Crystal, Symmetry, Functional, Result
Hf4IrGa3, Pmm2, r2SCAN, V_zz(Ir) -22.4 ×10²¹ V/m²; quadrupole asymmetry parameter for iridium 0.67; Ir NQCC (absolute value) 441 MHz; Ir NQR frequency ν_NQR (highest line) 237 MHz
D019 Ir3W, -, r2SCAN, lowest unscreened intraband plasma energy over electric-field directions 4.82 eV; lowest plasmon energy 13.86 eV